rev-vdW-DF2 run on reaction Al(CH3CH(CH2)CH3)2(Me-amd)* → Al(CH3CH(CH2)CH3)(Me-amd)* + CH3CH(CH2)CH3* on Al-terminated NiAl(100), Me-amd: N,N'-dimethylacetamidinate (remark: the saddle is mainly another motion than the bond's breaking) finished: length of the breaking Al-C bond in the transition state = 2.20 Å, TS imaginary mode frequency with a frozen slab (absolute value) = 57 cm-1, change in forward activation energy on including zero-point energy = -0.02 eV